Computed values

monoclinic Ag3P11 (Cm, No. 8), substitutional lead impurity at the phosphorus site (site 5 of 7), 1 of 22 replaced | r2SCAN meta-GGA | computed maximum gap around the Fermi energy: 0.804 eV | computed E_gap (HOMO-LUMO): 0.000 eV
tetragonal HfFeNiSi2 (I-4m2, No. 119) | DFT (PBEsol) | electronic density of states near the Fermi level (within about 0.4 eV): 0.605 states/eV per atom
trigonal ordered In0.25Al0.75As0.125Sb0.875 (P3m1, No. 156), neutral antimony monovacancy (site 5 of 7), 48-site supercell | r²SCAN+D3(BJ)-ATM (remark: doubtful) | total spin moment ms of the cell: 1 Bohr magnetons | max. atomic spin moment ms: 0.143 Bohr magnetons
monoclinic InSb5Te9 (Cm, No. 8), nanosheet, 1 monolayer | MACE-MPA-0 (machine-learned potential) (remark: doubtful: it includes the strain energy of another functional's geometry) | heat of formation: -0.2 eV/atom
In15Ga9Te12AsSe11 (P31m) | r²SCAN+D3(BJ) | cell parameter a: 7.066 Å | lattice parameter c: 33.93 Å
ramsdellite titanium(IV) oxide (Pnma, No. 62), substitutional phosphorus impurity at the oxygen site (site 1 of 2), 1 of 16 replaced | r²SCAN+D3(BJ)-ATM | substitution energy E_sub: 6.9 eV
monoclinic MnPt2Se6 (C2/m, No. 12), nanosheet, 1 monolayer | PBEsol+DMFT | maximum long-time d-shell magnetic moment in the paramagnetic phase: 3.402 Bohr magnetons | largest instantaneous d-shell moment m_inst: 3.607 Bohr magnetons
orthorhombic RbTl3I4 (Cmmm, No. 65), neutral thallium-on-rubidium antisite defect, 32-atom supercell, elemental reference states | SevenNet-l3i5 (machine-learned potential) | formation energy: 1.7 eV
orthorhombic Sc4Ga3Ge (Pmm2, No. 25), substitutional tin impurity at the gallium site (site 1 of 3), 1 of 12 replaced | DFT (PBEsol) | electronic density of states near the Fermi level (within about 0.4 eV): 0.719 states/eV per atom
monoclinic Cd5HgS3Se3 (Cm, No. 8) | HSE06 hybrid DFT | computed maximum gap around the Fermi energy: 1.421 eV | computed E_gap (HOMO-LUMO): 1.421 eV
Ir2In3, film with its surfaces parallel to the (0001) planes, ≈11-Å-thick layer | HISS | electronic density of states near the Fermi level (within about 0.2 eV): 0.433 states/eV per atom
Ga2AsSb (P21) | r2SCAN meta-GGA | electronic density of states near the Fermi level (within about 0.2 eV): 0.363 states/eV per atom
tetragonal MgZrIn6 (P4/mmm, No. 123), substitutional silver impurity at the magnesium site, 1 of 4 replaced | r2SCAN meta-GGA | cell parameter a: 6.461 Å | lattice parameter c: 4.396 Å | mean dopant–neighbour distance over the 12 closest atoms: 3.159 Å | ΔV/V (per-atom volumes): -0.258 %
AlB2-type molybdenum diboride, substitutional palladium impurity at the molybdenum site, dopant: Pd, 12.5% | DFT (PBEsol) | electronic density of states near the Fermi level (within about 0.4 eV): 0.426 states/eV per atom
orthorhombic ordered Mo0.5W0.5TlO4 (Immm, No. 71) | DFT (PBEsol) | electronic density of states near the Fermi level (within about 0.4 eV): 0.297 states/eV per atom | alloy formation enthalpy from the Cmmm parent compounds MoTlO4 and WTlO4: -7.303 meV atom⁻¹
monoclinic ScGaSi2O7 (C2, No. 5) | HSE06 hybrid DFT | V/N: 11 Å3/atom